DFT results

r²SCAN run on barium indium oxide (BaIn2O4) (P21/m, #11) finished: electronic part of the relative permittivity (εel) = 3.92, ionic permittivity = 8.54, index of refraction = 1.98, linear birefringence = 0.046, normal-incidence reflectivity from ε∞ = 0.108, electronic dipole polarizability = 13.0 Å³ per formula unit